Calculated properties

With HISS, we obtain for an O vacancy with added N near the interface of SiO2 on Si3N4 (0.2 Å into the amorphous Si3N4 from interface 1) (remark: one site in one model; the same calculation in HSE06 missed its lab check) a transition level above valence band of amorphous Si3N4 (0/-1) of 1.86 eV.